## brownmillerite-type Al<sub>2</sub>Ca<sub>2</sub>O<sub>5</sub>, (411) surface plane
r²SCAN results
remark: may be polar
surface energy: 1.7 J/m²

## GaMgGeN<sub>3</sub> in P3m1, #156
r²SCAN results
shear modulus: 95 GPa
Young's modulus: 239 GPa

## InLaSeS<sub>2</sub> in Pnma, #62
r2SCAN+rVV10 results
static permittivity that screens a point charge: 23.0

## Zn<sub>2</sub>BaP<sub>2</sub> in I4/mmm, #139, (103) surface plane
r²SCAN results
surface energy: 0.5 J/m²